{"compound": "rutile SnO2", "space_group": "P42/mnm", "system": "P on O's site, charge +3, P relaxed off the site, like an interstitial beside a vacancy, no free-carrier scattering, 1e20 defects/cm³, averaged over directions", "method": "HSE06 (partly with r2SCAN force constants) + T-matrix and Boltzmann transport", "remark": "the same calculation in r2SCAN missed its lab check on dopants that give free carriers; the defect's scattering is probably a little low", "κ_L (300 K, defect IFC perturbation only) [W m-1 K-1]": 21.2}
{"compound": "ZnO:La with compensating cation vacancies, layered hexagonal with the layers fixed flat, cation-site fractions 4.17% La and 2.08% vacant", "system": "σ = 0, single SQS configuration, Zn45La2O48", "method": "r2SCAN+rVV10", "V per cation [Å^3]": 22.83, "lattice constant ratio (c/a)": 1.303}